compound, space group, theory, result
Ni4Sc3As4, "Immm, no. 71", r2SCAN, "electrons per atom (filled shells, Sc 3d) 2.0; band centre from the Fermi level (filled shells, Sc 3d) -2.83 eV; electrons per atom (filled shells, Ni 3d) 8.9; band centre from the Fermi level (filled shells, Ni 3d) -2.22 eV; electrons per atom (filled shells, As 4s) 1.6; band centre from the Fermi level (filled shells, As 4s) -12.41 eV"
KH3PO3F, "P21/c, no. 14", r2SCAN, "electrons per atom (filled shells, O 2p) 5.0; band centre from the valence band top (filled shells, O 2p) -2.18 eV; electrons per atom (filled shells, F 2p) 5.7; band centre from the valence band top (filled shells, F 2p) -2.69 eV"
ScMgPd4In2, R-3m, r2SCAN, "electrons per atom (filled shells, Sc 3d) 1.7; band centre from the Fermi level (filled shells, Sc 3d) -2.72 eV; electrons per atom (filled shells, Pd 4d) 9.4; band centre from the Fermi level (filled shells, Pd 4d) -3.33 eV; electrons per atom (filled shells, In 5s) 1.2; band centre from the Fermi level (filled shells, In 5s) -6.35 eV"
Y3RhPt2GaSn2, Amm2, r2SCAN, "electrons per atom (filled shells, Ga 4s) 1.2; band centre from the Fermi level (filled shells, Ga 4s) -6.51 eV; electrons per atom (filled shells, Ga 4p) 2.3; band centre from the Fermi level (filled shells, Ga 4p) -2.51 eV; electrons per atom (filled shells, Sn 5s) 1.3; band centre from the Fermi level (filled shells, Sn 5s) -7.87 eV"
SrMgFeP2O8, "P-1, no. 2", r2SCAN+U, "electrons per atom (filled shells, Fe 3d) 6.2; band centre from the valence band top (filled shells, Fe 3d) -3.31 eV; electrons per atom (filled shells, P 3p) 1.0; band centre from the valence band top (filled shells, P 3p) -6.80 eV; electrons per atom (filled shells, O 2p) 5.1; band centre from the valence band top (filled shells, O 2p) -4.54 eV"
Bi2Rh2Ba, "P21/m, no. 11", r2SCAN+rVV10, "electrons per atom (filled shells, Bi 6p) 3.5; band centre from the Fermi level (filled shells, Bi 6p) -3.21 eV"
FeTaGe, "Pnma, no. 62", r2SCAN, "electrons per atom (filled shells, Ge 4p) 3.2; band centre from the Fermi level (filled shells, Ge 4p) -4.40 eV"
Cr5SrS8, "Cm, no. 8", r2SCAN, "electrons per atom (filled shells, Cr 3d) 4.7; band centre from the Fermi level (filled shells, Cr 3d) -3.23 eV; electrons per atom (filled shells, S 3p) 4.8; band centre from the Fermi level (filled shells, S 3p) -4.28 eV"